When rhombohedral LiLaSe2 (R-3m) is calculated with r²SCAN, the formation energy is -1.97 eV/atom.